Cr$_2$MnGeN (No. 25); DFT-r2SCAN; shear modulus 49.1 GPa; Young's modulus 128 GPa; Poisson ratio 0.31; density 6.38 g/cm³; hydrostatic bulk modulus 110 GPa; universal anisotropy index 1.7
SrCaZn3 (Cmcm); DFT-r2SCAN; electrons per atom (filled shells, Zn 3d) 10; band centre from the Fermi level (filled shells, Zn 3d) -7.35 eV
NiRhZnIn (No. 216); DFT-r2SCAN; states at the Fermi level 0.51 per eV per atom
ordered Sc$_3$GeSe$_{1.5}$S$_{0.5}$ (No. 12); DFT-r2SCAN; states at the Fermi level per eV per atom of its element (Sc 3d) 0.53; states at the Fermi level per eV per atom of its element (Ge 4s) 0.002; states at the Fermi level per eV per atom of its element (Ge 4p) 0.093; states at the Fermi level per eV per atom of its element (Se 4p) 0.057; states at the Fermi level per eV per atom of its element (S 3p) 0.037
ordered RaTe$_{0.25}$Se$_{0.75}$ (No. 47); r2SCAN+rVV10; nearest neighbours (Ra–Se) 3.37 Å; nearest neighbours (Ra–Te) 3.46 Å
Ca$_4$Ag$_3$In (No. 25); DFT-r2SCAN; states at the Fermi level per eV per atom of its element (Ca 3d) 0.56; states at the Fermi level per eV per atom of its element (Ag 4d) 0.030; states at the Fermi level per eV per atom of its element (In 5s) 0.027; states at the Fermi level per eV per atom of its element (In 5p) 1.22
Ba$_2$Mn$_3$Bi$_2$O$_2$ (No. 139); DFT-r2SCAN; states at Fermi level with spin-orbit coupling 0.08 per eV per atom
intermetallic MgCuAu₂ (P4/mmm, #123); DFT-r2SCAN; formation energy -0.33 eV per atom
ordered PbZr$_{0.6}$Ti$_{0.4}$O$_3$ (No. 160); DFT-r2SCAN; electrons per atom (filled shells, Ti 3d) 1.9; band centre from the valence band top (filled shells, Ti 3d) -3.16 eV; electrons per atom (filled shells, O 2p) 4.9; band centre from the valence band top (filled shells, O 2p) -2.27 eV
MgNi2Sn4 (R-3m); DFT-r2SCAN; shear modulus 42.2 GPa; Young's modulus 107 GPa; Poisson ratio 0.27; density 7.13 g/cm³; hydrostatic bulk modulus 76.0 GPa; universal anisotropy index 0.18
Eu$_2$AlH$_7$ (No. 15); r2SCAN shifted to the HSE06 gap; refractive index at 589 nm (at 11° from c) 2.84; refractive index at 589 nm (along b) 2.95; refractive index at 589 nm (at 37° from a) 3.38
RhPtAgIn (F-43m); DFT-r2SCAN; nearest neighbours (Pt–Ag) 2.77 Å; nearest neighbours (Rh–Ag) 2.77 Å; nearest neighbours (Rh–In) 2.77 Å
DyTeI (No. 59); r2SCAN+rVV10; formation energy -1.65 eV per atom
Ba$_3$Pd$_2$O$_7$ (No. 139); DFT-HSE06; calculated band gap 0.00 eV
Ca$_2$Ge$_2$Bi (No. 127); r2SCAN+rVV10; colour CIELAB (L*) 79; colour CIELAB (a*) -7; colour CIELAB (b*) 2; colour CIELAB (C*) 7
Pd$_5$SbSe$_2$ (No. 139); r2SCAN+rVV10; plasma frequency 3.99 eV; rms Fermi velocity 4.52 ×10⁵ m/s; resistivity times mean free path 14.4 ×10⁻¹⁶ Ω m²; lowest plasma frequency 2.43 eV; highest plasma frequency 4.57 eV; resistivity times mean free path along best axis 11.0 ×10⁻¹⁶ Ω m²
Pd5InAl (P4/mmm); DFT-r2SCAN; volume 16.1 Å³ per atom
NaTlCd$_2$Br$_6$ (No. 15); r2SCAN+rVV10; electrons per atom (filled shells, Tl 6s) 2.0; band centre from the valence band top (filled shells, Tl 6s) -3.19 eV; electrons per atom (filled shells, Tl 6p) 0.8; electrons per atom (filled shells, Cd 4d) 10; band centre from the valence band top (filled shells, Cd 4d) -7.73 eV; electrons per atom (filled shells, Br 4p) 5.6
Ca$_2$Ni$_3$CuSn$_4$ (No. 115); DFT-r2SCAN; mean Bader charge (Ca) 1.42 e; mean Bader charge (Ni) -0.62 e; mean Bader charge (Cu) -0.36 e; mean Bader charge (Sn) -0.15 e
Ba₃OSeS (P2₁/m, #11); r2SCAN+rVV10; bulk over shear modulus 1.61; longitudinal sound speed 3.21 km/s; transverse sound speed 1.87 km/s; mean sound speed 2.07 km/s; Debye temperature 191 K; minimum lattice thermal conductivity 0.37 W/(m K)
NaP$_7$ (No. 142); DFT-r2SCAN; bulk modulus 18 GPa
SrAgZn$_2$Al (No. 44); DFT-r2SCAN; electrons per atom (filled shells, Ag 4d) 9.8; band centre from the Fermi level (filled shells, Ag 4d) -5.32 eV; electrons per atom (filled shells, Zn 3d) 10; band centre from the Fermi level (filled shells, Zn 3d) -7.41 eV; electrons per atom (filled shells, Al 3p) 3.1; band centre from the Fermi level (filled shells, Al 3p) -2.41 eV
tetragonal bismuth oxybromide; r2SCAN+rVV10; distance to the next valence band 0.08 eV
MgWPd$_6$ (No. 123); DFT-r2SCAN; bulk modulus 181 GPa